First-principles data

## orthorhombic indium(I) bromide (Cmcm, orthorhombic), point defect v_Br (q = 0), 24-atom cell, Br-rich
r2SCAN meta-GGA results
remark: doubtful: it includes the strain energy of another functional's geometry
defect formation energy: 2.89 eV

## CuSn2 (Fm-3m), (111) surface, 7.4 Å film
HSE06 hybrid DFT results
remark: doubtful
workfunction: 4.18 eV